With r²SCAN+rVV10, we obtain for AlZrTe [P4/nmm] a formation energy of -0.70 eV per atom.
With r2SCAN, we obtain for Tb₃Au₃Sb₄ [I-43d] a formation energy of -0.95 eV per atom.
Calculations on YbMgHf₂S₆ [C2/m] with r2SCAN yield a formation energy of -1.91 eV per atom.
With r2SCAN, we obtain for Pt₅Cd₂AlSi₇ [P3m1] a formation energy of -0.47 eV per atom.
With r2SCAN, we obtain for Tl₂GeO₃ [P6₃/m] a formation energy of -1.28 eV per atom.
Calculations on CsScS₂ [I-42d] with r2SCAN yield a formation energy of -1.87 eV per atom.
Calculations on TcSn₁₆Ge₈Si₇ [P-4] with r2SCAN yield a formation energy of 0.17 eV per atom.
With r2SCAN, we obtain for InTi₄N₅ [C2/m] a formation energy of -1.57 eV per atom.
Calculations on Cu₃Mg₂In₃Si₄S₁₆ [P-4] with r2SCAN yield a formation energy of -0.84 eV per atom.
Calculations on SrIrO₄ [C2/c] with r2SCAN yield a formation energy of -1.61 eV per atom.
Calculations on HeLu₁₂N₆ [P-6m2] with r2SCAN yield a formation energy of -1.16 eV per atom.
Calculations on SrTi3O7 [Cmce] with r2SCAN yield a formation energy of -3.35 eV per atom.